First-principles data

| Formula | Space group | Case | Method | Remark | Result |
|---|---|---|---|---|---|
| CoBe3CuO5 | P63mc | (11-22) surface plane, without spin polarization | r2SCAN+U | may be polar | surface energy 2.19 J/m² |
| Be3Ni | Pm-3m | - | a learned potential, on a structure that the potential relaxed and DFT didn't | - | volume by a learned potential, on a structure that it relaxed and DFT didn't 8.40 Å³ per atom; formation energy by a learned potential, on a structure that it relaxed and DFT didn't -0.245 eV per atom; energy above rivals by a learned potential, on a structure that it relaxed and DFT didn't 44 meV per atom |
| Sn10Au8OsMg8 | I-4m2 | - | GGA-PBEsol | - | calculated band gap 0.00 eV |
| PdSiSe | Pca21 | - | r2SCANh | - | calculated band gap 0.58 eV |
| Al2Ru | Fddd | (011) surface plane | r²SCAN | - | surface energy 2.21 J/m² |
| NiCr3Ru4B8O24 | R-3 | element: B | r²SCAN | - | field gradient Vzz at B 2.78 10²¹ V/m²; asymmetry η of the gradient at B 0.00; quadrupole coupling of ¹¹B 2.73 MHz; quadrupole resonance frequency of ¹¹B 1.37 MHz |
| PbMn4O9 | C2/m | - | r2SCAN+U+rVV10 | - | density 5.13 g/cm³; energy above competing phases 45 meV/atom |
| NaLi3Ti4B12 | R-3m | - | r²SCAN | - | shear modulus 60 GPa; Young's modulus 143 GPa |
| PtBaSb | P213 | (110) surface plane, slab: large | BEEF-vdW, on RPBE's structures | - | adsorption energy of H by BEEF-vdW -0.18 eV; adsorption energy of CO by BEEF-vdW -1.06 eV; adsorption energy of H less that of CO by BEEF-vdW 0.88 eV |
| Cs2BaSiO4 | Cmce | (112) surface | r²SCAN | - | surface energy 0.43 J/m² |
| WMgN2 | P-6m2 | - | r²SCAN | - | volume 9.8 Å³ per atom |
| CdCa4S5 | R-3m | - | r²SCAN | - | calculated band gap 2.93 eV |
| BeNaN | Cmce | - | HSE | - | calculated band gap 2.39 eV |
| Sc2Te2S | R-3m | - | HSE | - | calculated least direct gap 1.62 eV; calculated band gap with spin-orbit coupling 0.37 eV |
| MgGa2GeO6 | R3 | F on O's site | a hydrogen-like model (on r2SCAN's band mass) | a hydrogen-like estimate | dopant donor level below the conduction-band bottom, by HSE06 0.03 eV; defect's deepest level by HSE06, from the nearer band edge 0.03 eV |
| Ba4Ge3Bi | Amm2 | - | r2SCAN+rVV10 | - | energy of formation -0.77 eV per atom |
| CaFe2O4-type La2BaO4 | - | ion: Cu, by: interstitial, directions: 1 | a search for hops corrected in HSE06 (with a learned potential, which alone relaxed some or all structures) | - | migration barrier for interstitial Cu along the easiest path, by HSE06 1.19 eV |
| Mn16BeSr7F48 | Cm | - | HSE | - | energy of formation -3.23 eV per atom |
| Be2HfN2 | P63/mmc | - | r²SCAN | - | shear modulus 201 GPa; Young's modulus 472 GPa |
| Ba16CuAl6NbSb8S40 | Cm | - | HSEsol | - | net moment 0.00 μB per atom |
| FeSi22O48P | P1 | - | HSE | - | calculated band gap 5.18 eV |
| MnP-type ZrTe | - | (101) surface plane | r²SCAN | on (101), nearest to Zr | barrier to splitting adsorbed N2 in r2SCAN 1.57 eV; transition-state energy for splitting N2 in r2SCAN -0.33 eV |
| TcMo2TaSc17O36 | P1 | - | r²SCAN | the magnetic order is undecided | largest atomic moment 1.73 μB; magnetisation 0.05 T; lead of parallel spins over the best other order 0.0 meV per magnetic atom |
| Al3AsP2 | Cmc21 | - | r2SCAN's bands and phonons, by Fröhlich's formula | - | Fröhlich coupling α of the more strongly coupled carrier, with r2SCAN's phonons 0.4 |